First-principles data

With rVV10, we obtain for Sb4 Se3 Te3 (P-1, #2) a unit-cell parameter a of 4.261 Å, a unit-cell parameter b of 7.386 Å and a unit-cell edge length c of 10.23 Å.
With DFT (PBE), we obtain for Pt<sub>2</sub>Ni<sub>2</sub>Ga<sub>3</sub>Al<sub>3</sub> intermetallic (Pm, #6) a unit-cell parameter a of 5.100 Å, a unit-cell parameter b of 4.165 Å, a unit-cell edge length c of 7.224 Å, a ρ<sub>calc</sub> of 8.633 g/cc, a mean nearest-neighbour distance of 2.489 Å and a lattice angle β of the conventional cell of 90.06 deg.
With DFT (r2SCAN), we obtain for Sc<sub>4</sub>AlInN<sub>6</sub> (scandium aluminum indium nitride) (C2/m, #12) a unit-cell parameter a of 5.484 Å, a unit-cell parameter b of 9.409 Å and a unit-cell edge length c of 5.476 Å.
When InF3 (R-3c) is measured, a = 5.419, c = 14.43 Å (VF3 type). Calculations on indium fluoride (InF<sub>3</sub>) (R-3c, #167) with DFT (PBEsol) (remark: doubtful) yield a unit-cell parameter a of 5.406 Å.